Formula, Symmetry, Theory, Remark, Enthalpy of mixing ΔH_mix from the R-3m end members CoPdMnNi and FePdMnNi [meV atom⁻¹]
monoclinic FeCoPd2Mn2Ni2, "P2/m, no. 10", PBEsol, "doubtful: the cells may be in different spin or electronic states, so their differences needn't come from the stated change", -49.41